Simulation summary

According to DFT-r2SCAN, the vacancy-C pair (V_O–C_O) in monoclinic HfO2 (space group P21/c) (on the O site with 4 Hf neighbours at a mean 2.20 Å and the O site with 3 Hf neighbours at a mean 2.08 Å, net spin 0 μB at charge +2 and 1 μB at charge +1, in a metastable form at charge +1) (remark: it has rearranged away from the named sites; one charge is never the lowest (negative U); one vibration describes it poorly; such values missed their lab check) has a S (q = +2, from the q = +1 geometry) of 58, a ħΩ (charge +2, +2/+1 configuration coordinate) of 19 meV and a ħΩ (charge +1, +2/+1 configuration coordinate) of 25 meV. According to HISS, the vacancy-Sn pair (V_Si–Sn_Si) in α-quartz SiO2 (space group P3221) (net spin 0 μB at charge 0 and 1 μB at charge -1) (remark: a lower electronic state was found; the same atoms are lower as another defect; one vibration describes it poorly; such values missed their lab check) has a S (q = 0, from the q = -1 geometry) of 46, a ħΩ (charge 0, 0/-1 configuration coordinate) of 90 meV, a S (q = -1, from the q = 0 geometry) of 110 and a ħΩ (charge -1, 0/-1 configuration coordinate) of 30 meV. According to DD-r²SCAN, a N-on-O substitution in ordered Hf0.5Zr0.5O2 (space group Pc) (on the O site with 2 Hf + 1 Zr neighbours at a mean 2.11 Å, net spin 0 μB at charge +1 and 1 μB at charge 0) (remark: a lower electronic state was found; one charge is never the lowest (negative U); one vibration describes it poorly; from an extrapolated curve; such values missed their lab check) has a S (q = 0, from the q = +1 geometry) of 120. According to DD-r²SCAN, a Ge-on-Y substitution in cubic Y2O3 (on the Y site with 6 O neighbours at a mean 2.28 Å, net spin 0 μB at charge +1 and 1 μB at charge 0) (remark: one charge is never the lowest (negative U); one vibration describes it poorly; such values missed their lab check) has a S (q = +1, from the q = 0 geometry) of 39, a ħΩ (charge +1, +1/0 configuration coordinate) of 69 meV and a ħΩ (charge 0, +1/0 configuration coordinate) of 26 meV.